Calculated properties

* Rh2ScCa (space group P4/mmm): DFT (r2SCAN) shear modulus 42.1 GPa, Young's modulus 111 GPa, Poisson ratio 0.32, density 6.69 g/cm³, hydrostatic bulk modulus 102 GPa, universal anisotropy index 0.06
* Pd2Yb5 (space group C2/c): DFT (r2SCAN) shear modulus 19.7 GPa, Young's modulus 51.0 GPa, Poisson ratio 0.29, density 9.37 g/cm³, hydrostatic bulk modulus 40.5 GPa, universal anisotropy index 0.43